Compound; System; Theory; Remark; NQCC C_Q for ¹⁷O [MHz]
amorphous InGaZnO4 cooled from the melt at 3 K/ps; "O atom (bonded to 2 Ga and 1 Zn; 2.92 Å from the defect) at an O vacancy holding two H (charge +2; as one H on metal and a hydroxyl; the missing O was bonded to 2 In, 1 Ga and 1 Zn; nearest metals Ga at 1.9 Å, Zn at 2.1 Å, In at 2.3 Å, In at 2.5 Å and Zn at 3.3 Å)"; LAK on r2SCAN geometries; "such values missed their lab check; a learned potential made the glass"; 5.00